One impact of a neutral 50 eV Ar atom on clean Cu(111) surface (θ$_i$ = 55° from the normal, impact parameters b$_1$ = 1.03 Å and b$_2$ = 1.82 Å (both top-layer Cu), T$_s$ = 0 K, depth = 0 at the topmost host atom, negative above) was studied in r²SCAN molecular dynamics (remark: one trajectory, not a mean), where its E$_{kin}$,slab(t = 0.8 fs) equals 0.00 eV, its E$_{kin}$,slab(t = 5 fs) equals 0.00 eV, its E$_{kin}$,slab(t = 9.2 fs) equals 0.00 eV, its E$_{kin}$,slab(t = 13.4 fs) equals 0.00 eV, its E$_{kin}$,slab(t = 17.6 fs) equals 0.00 eV and its E$_{kin}$,slab(t = 21.8 fs) equals 0.01 eV.
MoO$_2$I$_2$* → MoOI$_2$* + O* on the Mo/Si-terminated (110) surface of tetragonal MoSi$_2$ was studied in rev-vdW-DF2 (remark: this method puts whole depositions too far uphill), where its ΔE$_{rxn}$ (species adsorbed separately) equals -0.31 eV.
Within r²SCAN + transition-state theory with a kT/h prefactor, a regular Si-O bond near the interface of SiO2 on Si(001) (0.7 Å into the amorphous SiO2 from interface 1, total charge 0, reaction: Si-O + NH3 → Si-NH2 + H-O) (remark: one path at one site in one model; the bonds that change differ from those named; more than one step, with one saddle converged; not checked against measurements) is found to have a log10(k$_f$/s⁻¹) with zero-point energy correction at 125 °C of -16.6, a log10(k$_f$/s⁻¹) with zero-point energy correction at 400 °C of -4.3, a zero-point-corrected log10 of the reverse reaction rate in s⁻¹ at 125 °C of 4.5 and a zero-point-corrected log10 of the reverse reaction rate in s⁻¹ at 400 °C of 8.1.
a shorted metal-ferroelectric-metal structure of Pca2_1 Hf$_{0.5}$Zr$_{0.5}$O$_2$(001) with W(110) as top and bottom electrodes (8 cation planes thick, ordered alloy, bcc W strained to fit the film, single domain, polarization counted from cubic fluorite, with Sn in place of all the outermost cations at its top interface, at the top electrode) was studied in PBEsol with a finer k-mesh on r²SCAN+rVV10 geometries (remark: the same calculation in r2SCAN+rVV10 missed its lab check; an interface reacted; includes any change in the interface's bonding), where its n-type Schottky barrier for P away from the electrode relative to P toward it equals -0.11 eV.
The complex formed by germanium replacing aluminum and nitrogen replacing oxygen in α-aluminium oxide (lowest-energy structure taken separately for each charge) was studied in DFT-HSE06 (remark: the pair may not be bound; its two charges lie on unlike sites or axes; not checked against measurements), where its defect level E(0/-2) − E$_v$, hydrostatic strain with ΔV/V₀ = -1.5% equals 6.618 eV, its defect level E(0/-2) − E$_v$, hydrostatic strain with ΔV/V₀ = +1.5% equals 6.304 eV, its CTL (0/-2) referenced to the valence band edge, -2% in-plane biaxial strain on (001) equals 6.828 eV, its CTL (0/-2) referenced to the valence band edge, +2% in-plane biaxial strain on (001) equals 5.879 eV, its (0/-2) charge transition level above the VBM at -1% strain under uniaxial stress along [100], most favorable defect orientation equals 6.519 eV and its (0/-2) charge transition level above the VBM at +1% strain under uniaxial stress along [100], most favorable defect orientation equals 6.353 eV.
Within RPBE on rescaled r²SCAN geometries, an isolated 1.7 nm thick (110) slab of cubic purple gold [Fm$\bar{3}$m] (8-layer slab at 300 K, current in the [1$\bar{1}$0] direction) (remark: not checked against measurements) is found to have a Sharvin conductance per unit width of 14.8 G₀/nm, a specific ballistic conductance G$_b$/A of 0.664 ×10¹⁵ S/m², a per-area ballistic conductance ratio (G/A)/(G/A)_bulk of 0.950 and a σ/σ$_{bulk}$ (same constant τ) of 0.785.
Within ωB97M-V/SMD//B3LYP-D4, the rupture of the Si–N linkage upon NH$_2$O⁻ attack on Si(NH$_2$)$_3$–N(SiH$_3$)$_2$ (a molecular model of silicon nitride) in aqueous media (microsolvated by 3 extra waters, 1 mol/L etchant, associative route) (remark: this method missed its lab check; the change with temperature is unreliable; ωB97M-V's Si-N barriers are far below those from measured etch rates) is found to have a ΔG‡ at 80 °C (maximum rise in G from the reactants or any prior minimum) of 67.8 kJ mol⁻¹ and a log10 of the Eyring rate constant per bond (s⁻¹) at 80 °C and 1 M etchant of 2.8.
Within B2GP-PLYP-D3(BJ)//ωB97X-D3(BJ), electron attachment to an isolated BH$_2$(NiPr$_2$) molecule with dissociation into neutral BH$_2$ and the NiPr$_2$⁻ anion (remark: not checked against measurements) is found to have a 0 K thermochemical limit for the reaction of 4.78 eV.
Within DFT-r2SCAN, an O atom (bonded to 3 In and 1 Zn; 3.54 Å from the defect) at an O vacancy with one H 2.0 Å away (charge -1; as H on metal; the missing O was bonded to 3 In; the metals nearest to the vacant site are In at 1.7 Å, In at 1.7 Å, In at 2.2 Å, Ga at 3.6 Å and Ga at 3.6 Å) in amorphous In-Ga-Zn oxide (In:Ga:Zn = 3:1:2) (remark: not checked against measurements; a learned potential made the glass; metals trap two of the electrons, and in HSE06 such forms are almost never as stable as charge +1; without the cell's charged background, about 0.2 eV higher per unit of positive charge; with the core hole its sign may differ) is found to have an initial-state O 1s core-level binding energy shift relative to the O average in the defect-free film of -0.18 eV and a defect-induced initial-state shift in the O 1s binding energy of the same atom of -0.11 eV.
Within ωB97X-D3(BJ), the gas-phase conversion of SiH(OCH$_3$)$_3$ to SiH$_2$(OCH$_3$)$_2$ via protonolysis by H$_2$ with release of CH$_3$OH is found to have a 298 K reaction entropy at 1 bar of 38.3 J/(mol K) and a zero-point energy correction to the reaction enthalpy of 17.4 kJ mol⁻¹.
Within HSE06 on r²SCAN geometries, AlP (F-43m) with Se on 3.12% of the P sites (7.6×10²⁰ cm⁻³) (periodic array of neutral dopants, at the undoped r2SCAN lattice, no spin-orbit coupling) (remark: not checked against measurements) is found to have an E$_F$ − E$_C$ of 0.343 eV.
The reaction H* + H* → H2(g) (recombinative desorption) at two top atoms that face each other across a trough (Si-H and Si-H) on H-terminated Si(110) (A = 1.25 nm² per surface cell) was studied in transition-state theory on HSE06-D3(BJ)//r²SCAN+rVV10 (remark: r2SCAN+rVV10 missed its lab check on barriers), where its log10(k/s⁻¹) at 400 °C equals -2.8, its log10(k/s⁻¹) at 600 °C equals 1.2, its log10(k/s⁻¹) at 800 °C equals 3.7 and its log10(k/s⁻¹) at 1000 °C equals 5.5.
A Zn atom (with a share of the trapped electrons; neighbours O at 1.95, 2.08 and 2.39 Å; nearest metal Ga at 2.36 Å; 2.25 Å from the defect) at interstitial H (charge -1; as a hydroxyl; nearest metals Zn at 2.2 Å, Ga at 2.6 Å, Ga at 2.7 Å, Ga at 2.8 Å and Ga at 2.9 Å) in amorphous Ga-Zn-O with Ga:Zn = 5:1 was studied in DFT-r2SCAN (remark: not checked against measurements; a learned potential made the glass; metals trap two of the electrons; includes a lasting rearrangement of the glass; without the cell's charged background, about 0.2 eV higher per unit of positive charge; with the core hole its sign may differ), where its initial-state Zn 1s core-level binding energy shift relative to the Zn average in the defect-free film equals 0.89 eV and its defect-induced initial-state shift in the Zn 1s binding energy of the same atom equals 0.88 eV.
Within HSE06 ΔSCF on r²SCAN+rVV10 geometries, a surface O atom (bonded to 4 Zn; 1.6 Å below the adsorbate-free surface's top heavy atom) beside intact adsorbed iPrOH on fluorinated w-ZnO(10$\bar{1}$0), 11.9 F nm⁻² (areal coverage of 0.75 per square nanometer) (remark: its lab check passed, but had no case like this; the surface is metastable, as it has a lower form; a bond of the surface opens) is found to have an O 1s core ionization energy (relative to the vacuum level of the surface with no adsorbate, calibrated using one experimental peak) of 537.34 eV and a ΔBE(O 1s) vs. the substrate peak of 0.10 eV.
Within r²SCAN ΔSCF on r²SCAN+rVV10 geometries, a C atom (bonded to 3 H and Si, and to Hf of the surface) of intact adsorbed SiMe4 on clean m-HfO$_2$(001) (areal coverage of 0.95 per square nanometer) (remark: its lab check passed, but had no case like this; the surface is metastable, as it has a lower form) is found to have a C 1s core ionization energy (relative to the vacuum level of the surface with no adsorbate, calibrated using one experimental peak) of 289.59 eV.
Be on B's site next to interstitial H in BN [F-43m] (charge -1, spin 1/2, about C3v symmetry, nucleus: Be with 1 H at 1.49 Å and 4 N at 1.64 to 1.68 Å, part of the defect, 1.49 Å from the atom with the most spin) was studied in PBEsol on HSE06 geometries (remark: this charge is never the stable one), where its isotropic ⁹Be HFCC a$_{iso}$ equals 0.44 MHz, its ⁹Be anisotropic hyperfine parameter b (A∥ = a + 2b) equals -1.25 MHz, its quadrupole interaction constant eQV_zz/h for ⁹Be equals -0.28 MHz and its net unpaired spin inside the atomic Voronoi polyhedron equals 0.011 electrons.